Compound  Symmetry  System  Theory  Remark  Result
cubic boron nitride  F-43m  non-dissociated 60° dislocation, b = 1/2⟨110⟩, line direction ⟨110⟩, slip plane (111), lowest-energy core found, periodic dislocation dipole, core separation 12 Å  dielectric-dependent r²SCAN hybrid on r²SCAN geometries  not checked against measurements  average dislocation energy per unit length for the boron and nitrogen cores, core and elastic terms included 3.740 eV/Å
GaP  F-43m  perfect screw dislocation, Burgers vector 1/2⟨110⟩, line along ⟨110⟩, core structure: shuffle set, in the middle of a six-membered ring, dipole array with cores 19 Å apart  HSE06 on r²SCAN geometries  not checked against measurements  dislocation energy per unit length, including core and elastic contributions 0.947 eV/Å
hexagonal indium nitride  P63mc  Frank-Shockley partial with b = 1/6⟨20-23⟩, Burgers vector b = 1/6⟨2-203⟩, dislocation line ∥ ⟨11-20⟩, stacking fault plane (0001), most stable core found, periodic dipole array, core–core distance 15 Å  HSE06 on r²SCAN geometries  not checked against measurements; the cell has little or no gap, so it may not be converged  average line energy of the In- and N-terminated dislocation cores, sum of core, elastic strain and fault terms 1.403 eV/Å
BP  F-43m  perfect screw dislocation, Burgers vector 1/2⟨110⟩, line along ⟨110⟩, lowest core structure found, dipole array with cores 16 Å apart  HSE06 on r²SCAN geometries  not checked against measurements; a split core, whose energy depends on the cell; the lowest core is split in two, so its energy depends on the cell  dislocation energy per unit length, including core and elastic contributions 1.625 eV/Å
AlP  F-43m  30° Shockley partial, Burgers vector 1/6⟨112⟩, line along ⟨110⟩, glide plane (111), core structure: glide set, with its core atoms paired along the line, dipole array with cores 19 Å apart  dielectric-dependent r²SCAN hybrid on r²SCAN geometries  not checked against measurements  average line energy of the Al- and P-terminated dislocation cores, sum of core, elastic strain and fault terms 0.472 eV/Å
cubic tungsten  Im-3m  1/2⟨111⟩ pure edge dislocation, b = 1/2⟨111⟩, line direction ⟨112⟩, slip plane (110), periodic dislocation dipole, core separation 24 Å  r²SCAN on PBEsol geometries  not checked against measurements  dislocation energy per unit length, including core and elastic contributions 2.230 eV/Å